Calculations on BaYSe2F [P4/mmm] with r²SCAN + SOC yield a spin-splitting energy ΔE (VB) of 0.00 meV, a k-linear spin-splitting coefficient of the valence band of 0.00 eV Å, a CB spin splitting of 0.00 meV and a spin-splitting parameter α of the conduction band of 0.00 eV Å.

With r²SCAN + SOC, we obtain for Tl2AtBr [R-3m] a spin-splitting energy ΔE (VB) of 0.00 meV, a k-linear spin-splitting coefficient of the valence band of 0.00 eV Å, a CB spin splitting of 0.00 meV and a spin-splitting parameter α of the conduction band of 0.00 eV Å.

With r²SCAN + SOC, we obtain for CsNaV2O6 [C2/c] a spin-splitting energy ΔE (VB) of 0.00 meV, a k-linear spin-splitting coefficient of the valence band of 0.00 eV Å, a CB spin splitting of 0.00 meV and a spin-splitting parameter α of the conduction band of 0.00 eV Å.

With r²SCAN + SOC, we obtain for yttrium disulfide [C2/m] a spin-splitting energy ΔE (VB) of 0.00 meV, a k-linear spin-splitting coefficient of the valence band of 0.00 eV Å, a CB spin splitting of 0.00 meV and a spin-splitting parameter α of the conduction band of 0.00 eV Å.

Calculations on KBa2LaS4 [P2/m] with r²SCAN + SOC yield a spin-splitting energy ΔE (VB) of 0.00 meV, a k-linear spin-splitting coefficient of the valence band of 0.00 eV Å, a CB spin splitting of 0.00 meV and a spin-splitting parameter α of the conduction band of 0.00 eV Å.

With r²SCAN + SOC, we obtain for (2,2'-bipyridine)tetrachloroplatinum(IV) [P-1] a spin-splitting energy ΔE (VB) of 0.00 meV, a k-linear spin-splitting coefficient of the valence band of 0.00 eV Å, a CB spin splitting of 0.00 meV and a spin-splitting parameter α of the conduction band of 0.00 eV Å.

Calculations on Ag2CuCl2F [Cmc2_1] with r²SCAN + SOC yield a spin-splitting energy ΔE (VB) of 10 meV and a CB spin splitting of 0.00 meV.

With r²SCAN + SOC, we obtain for Sc4In2O9 [P-3c1] a spin-splitting energy ΔE (VB) of 0.00 meV, a k-linear spin-splitting coefficient of the valence band of 0.00 eV Å, a CB spin splitting of 0.00 meV and a spin-splitting parameter α of the conduction band of 0.00 eV Å.

With r²SCAN + SOC, we obtain for CdSb2O6 [P-31m] a spin-splitting energy ΔE (VB) of 0.00 meV, a k-linear spin-splitting coefficient of the valence band of 0.00 eV Å, a CB spin splitting of 0.00 meV and a spin-splitting parameter α of the conduction band of 0.00 eV Å.

Calculations on AgGaP2Se6 [P-31c] with r²SCAN + SOC yield a spin-splitting energy ΔE (VB) of 0.00 meV, a k-linear spin-splitting coefficient of the valence band of 0.00 eV Å, a CB spin splitting of 0.00 meV and a spin-splitting parameter α of the conduction band of 0.00 eV Å.

With r²SCAN + SOC, we obtain for Cs3AlAs2 [P2_1/c] a spin-splitting energy ΔE (VB) of 0.00 meV, a k-linear spin-splitting coefficient of the valence band of 0.00 eV Å, a CB spin splitting of 0.00 meV and a spin-splitting parameter α of the conduction band of 0.00 eV Å.

With r²SCAN + SOC, we obtain for Rb2NaBiBr6 [P2_1/c] a spin-splitting energy ΔE (VB) of 0.00 meV, a k-linear spin-splitting coefficient of the valence band of 0.00 eV Å, a CB spin splitting of 0.00 meV and a spin-splitting parameter α of the conduction band of 0.00 eV Å.